Computed values

formula & space group & case & theory & remark & result \\
\hline
hafnon (HfSiO$_{4}$) & - & Ti on the Hf site, spin magnetic moments of 1 and 2 μB in charge states -1 and -2, respectively & HSE & the carrier changes its orbital on the way; such barriers missed their lab check, and real ones can be far lower & Marcus barrier for conduction-band electron capture by the -1 charge state 0.02 eV \\
N$_{2}$O* dissociation to N$_{2}$* + O* on CH$_{2}$CHCHCH$_{2}$/Mo(110) with 1.8 CH$_{2}$CHCHCH$_{2}$ species/nm² & - & lateral cell area: 1.12 nm² & rev-vdW-DF2 & this method missed its lab check on clean surfaces' barriers; the layer rearranges into a higher form than its reference, and a lower one may exist; an adsorbed state may be short-lived; it may split as it lands; the layer has a lower arrangement that the search missed; no saddle, as the path falls straight to the products; the top lies below the separated reactants or products & activation energy along the proposed path, from the adsorbed reactant -0.07 eV \\
monoclinic Ga$_{2}$O$_{3}$ & - & complex of Mg on the Ga site and Mg on the Ga site, charge 0, spin 1, on the Ga site with 4 O at a mean 1.84 Å and the Ga site with 6 O at a mean 2.00 Å, about C1 symmetry, nucleus: Ga with 4 O at 1.82 to 1.88 Å, 1.88 Å from the atom with the most spin & r²SCAN on HSE06 geometries & - & C$_{Q}$(⁶⁹Ga) 24.0 MHz; Voronoi spin population of the atom -0.007 electrons \\
intermediate of the gas-phase ligand exchange Cu(hfac)(cod) + BH3 → CuH(cod) + BH2OC(CF3)(CHC(CF3)(O)) & - & singlet, with both the old and the new bonds; cod: 1,5-cyclooctadiene, hfac: hexafluoroacetylacetonate & ωB97X-D3(BJ) & - & r(B–O) for the bond made in the reaction 1.54 angstrom; Mayer bond order for the boron–oxygen bond established in the course of the reaction 0.74 \\
Nb3B4 & Immm & (100) top surface, current along [010], single crystal with fully diffuse surfaces & r²SCAN + a Boltzmann size-effect model & not checked against measurements; its bulk resistivity comes from a calculation that missed its lab check & 295 K resistivity of a 5 nm-thick film 25.2 μΩ·cm; 295 K resistivity of a 10 nm-thick film 17.8 μΩ·cm; 295 K resistivity of a 20 nm-thick film 13.8 μΩ·cm \\
outward diffusion of S on Si-terminated TiSi$_{2}$ (C49) (021) & - & axes a < c < b, 1.2 S atoms/nm², from its most stable site 2.37 to 4.73 Å deep to that up to 2.37 Å deep & r²SCAN+rVV10 + harmonic transition-state theory on rescaled rev-vdW-DF2 geometries and vibrations & not checked against measurements; the real surface would probably be partly covered by its own adatoms; metastable, as a structure with a displaced host atom lies over 1 eV lower & log₁₀(k/s⁻¹) at 200 °C 1.3; log₁₀(k/s⁻¹) at 300 °C 3.4; log₁₀(k/s⁻¹) at 400 °C 4.8 \\
reaction Ru(cymene)(chd)(g) + 5/2 (CH3)3CNH2(g) → Ru(s) + 47/4 C2H4(g) + 5/2 HCN(g) & - & chd: 1,3-cyclohexadiene, cymene: p-cymene & r²SCAN+rVV10//rev-vdW-DF2 & this method missed its lab check, putting depositions too far uphill & electronic contribution to the reaction energy 14.51 eV; Gibbs free energy of reaction at 200 °C and 1 bar partial pressure of each gas 4.75 eV; Gibbs free energy of reaction at 300 °C and 1 bar partial pressure of each gas 2.95 eV; Gibbs free energy of reaction at 400 °C and 1 bar partial pressure of each gas 1.17 eV \\
cubic MgZn$_{3}$Se$_{4}$ & P$\bar{4}$3m & Li on the Mg site, alloy with an ordered atomic arrangement & r²SCAN with HSE06 band edges + a polaron self-interaction correction & such peaks were too low in GaN; this method missed its lab check on levels & PL peak position for radiative electron capture by the 0 charge state 1.76 eV \\
wz-ZnO:Li,Sc with 16.7% Li and 16.7% Sc as percentages of all cation sites & - & zero external stress, random alloy modelled by one Zn$_{32}$Li$_{8}$Sc$_{8}$O$_{48}$ SQS & HSE06 on r²SCAN+rVV10 geometries & this method missed its lab check & calculated electronic band gap (counting any defect levels) 3.02 eV \\
H$_{3}$PO$_{4}$-mediated Y–O bond scission in the Y$_{2}$O$_{3}$ model cluster Y(OH)$_{2}$(H$_{2}$O)-OY(OH)$_{2}$(H$_{2}$O) in water & - & microsolvated by 3 extra waters, 1 mol/L etchant, metal binds the entering ligand first & ωB97M-V/C-PCM//B3LYP-D4 & this method missed its lab check; the change with temperature is unreliable; the metal has fewer neighbors than in many solids, so may react far more easily than its film; the metal may hold too few waters; ωB97M-V's barriers on metals are below measured ones; forms with a further bridge, which can be much lower, were left out & log10 of the per-bond transition state theory rate in s⁻¹ at 80 °C in 1 M etchant 2.7; log10 of the per-bond transition state theory rate in s⁻¹ at 160 °C in 1 M etchant 4.5 \\
amorphous In-Ga-Zn oxide (In:Ga:Zn = 5:1:3) & - & O atom (bonded to 3 In and 1 Zn; 3.35 Å from the defect) at an O vacancy (charge +2; the missing O was bonded to 2 In and 2 Zn; nearest metals In at 2.1 Å, Zn at 2.4 Å, In at 2.5 Å, Zn at 2.7 Å and Zn at 2.9 Å) & LAK on r²SCAN geometries & such values missed their lab check; a learned potential made the glass; includes a lasting rearrangement of the glass & C_Q (e²qQ/h) of ¹⁷O -1.68 MHz \\
(000$\bar{1}$) face of 4H-SiC with one hydrogen atom bonded to every surface carbon atom & - & etch step (*Si)3CH + F2(g) → (*Si)2CHF + *SiF (F2 breaking the C-Si back bond), 0.98 nm² slab model & RPBE//r²SCAN+rVV10 & not checked against measurements; on the hexagonally stacked one of this polytype's two terraces & reaction energy from separated reactants to product -1.32 eV \\
gas-phase oxidative addition of SiH$_{2}$Cl$_{2}$ to IrCl(CO)$_{3}$ to form IrH(SiHCl$_{2}$)Cl(CO)$_{3}$ & - & - & r²SCAN-D4//ωB97X-D3(BJ) & the same calculation in ωB97M-V missed its lab check on activation energies & ΔH‡ (298 K, singlet path, vs. separated reactants) 9.6 kJ mol⁻¹ \\
single interstitial Ni atom in a-Hf$_{2}$Si$_{2}$O$_{5}$N$_{2}$ & - & q = +1, mean over supercells & DD-PBE0 on r²SCAN geometries & not checked against measurements; a learned potential made the glass & energy barrier to migrate 10 Å from the most stable site 1.90 eV \\
gas-phase dissociative ionization e⁻ + AsMe2(SiMe3) → AsMe(SiMe3)⁺ (rearranged) + CH3 + 2 e⁻ & - & - & B2GP-PLYP-D3(BJ)//ωB97X-D3(BJ) & not checked against measurements & reaction threshold energy from thermochemistry at 0 K 9.84 eV \\
reaction Hf(CH3)2Cp2* → Hf(cyclo[CCHCHCHCH])(CH3)2(Cp)* + H* on Hf/N-terminated HfN(100) & - & - & harmonic transition-state theory on r²SCAN+rVV10//rev-vdW-DF2 & the same calculation in rev-vdW-DF2 missed its lab check on barriers; an adsorbed state has a lower form, perhaps behind a barrier; the saddle has no imaginary mode on a rigid slab & base-10 logarithm of the forward reaction rate constant in s⁻¹ at 200 °C 8.0; base-10 logarithm of the forward reaction rate constant in s⁻¹ at 300 °C 8.6; base-10 logarithm of the forward reaction rate constant in s⁻¹ at 400 °C 9.0 \\
hydrogen-terminated silicon (111) with one Si-H bond per top-layer atom & - & etch step (*Si)GeH2(OH) + H(g) → *Si• + GeH3(OH)(g) (H• breaking the last Ge-Si back bond, from the Ge side), 1.15 nm² slab model & rev-vdW-DF2//r²SCAN+rVV10 & r2SCAN+rVV10 missed its lab check on barriers; a lower path may exist; for an etchant aimed at that atom, though a free one may go elsewhere; semilocal DFT tends to lower or remove radicals' barriers & intrinsic activation barrier (referenced to the adsorbed reactants) -0.01 eV; barrier height relative to the separated reactants -0.09 eV; backward activation energy E$_{a}$,b (adsorbed products as reference) 1.05 eV; overall E$_{a}$ (max. rise from any state to a later one, incl. desorption) 0.28 eV \\
one gallium atom on free-standing monolayer 1H-WSe$_{2}$ with a vacancy of one tungsten and three of its selenium neighbours (cut from the upper face) & - & at the top of the penetration barrier & r²SCAN+rVV10 & - & ΔE$_{def}$(sheet) 0.36 eV \\
a-InGaZnO (In:Ga:Zn = 5:1:6) & - & In atom (bonded to 5 O; 3.64 Å from the defect) at interstitial H (charge +1; as a hydroxyl; nearest metals Zn at 2.4 Å, In at 2.5 Å, In at 2.6 Å, In at 2.7 Å and In at 3.0 Å) & HSE06 on r²SCAN geometries & such values missed their lab check, which had only other elements; a learned potential made the glass; the structure isn't a minimum in HSE06 & QCC C_Q for In-115 244 MHz \\
HfZrO$_{4}$ & Pc & Cr on the Hf site, polar orthorhombic phase, Hf and Zr in alternate (001) planes, charge -1, spin 3/2, about C1 symmetry, nucleus: Zr with 7 O at 2.04 to 2.27 Å, 3.36 Å from the atom with the most spin & DD-PBE0 on HSE06 geometries & - & Voronoi spin population of the atom 0.002 electrons \\
bare α-quartz SiO$_{2}$(0001) reconstructed with surface Si-O-Si bridges & - & band of the rock of CH3 bonded to N (mixed with the antisymmetric deformation of CH3 bonded to N; the highest in wavenumber of 4 such; one mode per cell) at the reacting site after the step SiMe3(NMe2) → SiMe3* + NMe2*, A$_{cell}$ = 1.4 nm² & r²SCAN+rVV10 & such values missed their lab check in r2SCAN+rVV10; the product may have lower forms & harmonic wavenumber 1307 cm⁻¹; harmonic frequency with H replaced by D 1232 cm⁻¹ \\
α-Ga$_{2}$O$_{3}$ (R-3c) with Mo/(Mo+Ga) = 6.25% (2.6×10²¹ cm⁻³) & - & without spin-orbit coupling, periodic arrangement of neutral dopant atoms, undoped bulk r2SCAN cell dimensions & TASK on r²SCAN geometries & not checked against measurements & average energy of the spin-minority Mo d-derived level within the conduction band, referenced to the valence-band maximum 6.57 eV; minimum energy of the minority-spin Mo d band within the conduction band, measured from the valence-band edge 6.38 eV; upper edge of the minority-spin Mo d resonance in the conduction band relative to the VBM 6.82 eV; minority-spin Mo d-level occupancy in the CB 0.0 %; Mo character of the minority-spin Mo d resonance in the conduction band 78 % \\
clean (100) surface of MgO & - & ligand transfer O* + MoF6 → O-MoF5* + F*, which hands F to a top Mg atom (originally bonded to 5 O), A = 1.41 nm² per surface cell & transition-state theory on rev-vdW-DF2//r²SCAN+rVV10 & not checked against measurements; a higher saddle may lie on the way; a lower path may exist; the path was followed in a higher electronic state & log10 of the surface reaction rate constant in s⁻¹ at 150 °C, from the adsorbed state -2.0; log10 of the surface reaction rate constant in s⁻¹ at 250 °C, from the adsorbed state 1.1; log10 of the surface reaction rate constant in s⁻¹ at 350 °C, from the adsorbed state 3.3 \\
rearranged form of bare monoclinic HfO2(001), then modified (added HCl: 0.9 per nm²) & - & recoil ejection of H from the surface, H knocked outward at 0° to the surface normal, no atom higher, 1 H-O bond to the substrate, 1.06 nm² supercell at 0 K & r²SCAN molecular dynamics & not checked against measurements & estimated asymptotic outward kinetic energy of H for an initial recoil energy of 5.566 eV 0.14 eV; estimated asymptotic outward kinetic energy of H for an initial recoil energy of 7.735 eV 2.36 eV \\
wurtzite ZnO & P63mc & Pb on Zn's site, charge +1, spin 1/2, about C3v symmetry, nucleus: O with 3 Zn at 2.00 to 2.01 Å and 1 Pb at 2.19 Å, 2.19 Å from the atom with the most spin, mean of 4 alike & PBEsol on HSE06 geometries & - & ¹⁷O Fermi contact term -60.0 MHz; ¹⁷O dipolar hyperfine coupling T (A∥ = a$_{iso}$ + 2T) -22.5 MHz; ¹⁷O quadrupole coupling constant -1.74 MHz; Voronoi spin population of the atom 0.142 electrons \\
2×1-reconstructed (100) face of germanium with each row consisting of identically oriented SH–Ge–Ge–H dimers & - & band of the torsion of CH3 bonded to N (mixed with the skeletal bend at Hf bonded to three N and S; 2 modes per cell) at the reacting site after the step S-H* + Hf(NMe2)4 → S-Hf(NMe2)3* + HNMe2, A$_{cell}$ = 1.3 nm² & GGA-PBEsol & the product may have lower forms & intensity-weighted centroid of the harmonic frequencies 295 cm⁻¹ \\
dissociation of adsorbed SiCl$_{4}$ into adsorbed SiCl$_{3}$ and Cl on CO-precovered Co/Si-terminated CoSi(100) (3.4 CO/nm²) & - & lateral cell area: 1.17 nm² & harmonic transition-state theory on optB88-vdW//rev-vdW-DF2 & the same calculation in rev-vdW-DF2 missed its lab check on clean surfaces' barriers; DFT didn't follow the whole path; may be too fast, as any rise to the separated fragments isn't counted & base-10 logarithm of the forward reaction rate constant in s⁻¹ at 200 °C 7.0; base-10 logarithm of the forward reaction rate constant in s⁻¹ at 300 °C 8.0; base-10 logarithm of the forward reaction rate constant in s⁻¹ at 400 °C 8.7 \\
an O vacancy near the interface of amorphous HfO2 on amorphous Al2O3 & - & 1.9 Å into the amorphous HfO2 from interface 1, at a site bonded to 3 Hf, Fermi level at the VBM of amorphous HfO2, against O2 molecules & HISS & one site in one model; the defect moves or rebonds away from this site; a lower structure may be missing; not checked against measurements & defect formation energy in charge state +2 -3.90 eV \\
β-Si$_{3}$N$_{4}$ (0001) facet functionalized with NH$_{2}$ at 6.0/nm² and NH at 6.0/nm² & - & N atom (in a molecule with no bond to the surface; bonded to 2 C and Ta; N-C 1.45 Å, N-Ta 2.04 Å; one of 4 alike) of intact adsorbed Ta(NMe2)5, at a coverage of 0.67/nm² & r²SCAN on r²SCAN+rVV10 geometries & - & N Bader charge (ground state) -1.28 e; N Bader charge (core-hole state, incl. hole charge) -1.19 e; Bader electrons gained by the adsorbate upon core-hole creation (overestimates the charge transfer) 0.06; peak-to-peak variation of the initial-state nitrogen 1s shift among like atoms 0.09 eV \\
unsaturated Ga bond with As_2O back-bonds near the interface of Al$_{2}$O$_{3}$ on cation-terminated In$_{0.5}$Ga$_{0.5}$As(001) & - & 0.5 Å into the In0.5Ga0.5As from interface 1, the upper cation-terminated (001) face of In0.5Ga0.5As against Al2O3, total charge 0, reaction: Ga-H → bare Ga + H on a nearby anion & HISS & one path at one site in one model; not checked against measurements & activation energy of the forward reaction 1.39 eV; reverse barrier 0.43 eV; energy of reaction (final minus initial state) 0.95 eV \\
Al(acac)(CH$_{3}$)$_{2}$/Pt(111) & - & acac: acetylacetonate & r²SCAN+rVV10//rev-vdW-DF2 & the same calculation in rev-vdW-DF2 missed its lab check on binding energies; a bond is so stretched that an adsorbate may be little more than its pieces; some starts fell apart, so it may be short-lived & harmonic ΔG$_{ads}$ at 200 °C, 10 Pa -0.76 eV; harmonic ΔG$_{ads}$ at 300 °C, 10 Pa -0.43 eV; harmonic ΔG$_{ads}$ at 400 °C, 10 Pa -0.11 eV \\
OH adsorbed on H-terminated diamond(111) (one H per surface C) & - & coverage 1.14 per nm², reacted: OH2 (with H from the surface, unbound) & r²SCAN+rVV10 & not checked against measurements & reactive adsorption energy from the gas (negative if exothermic) -1.21 eV \\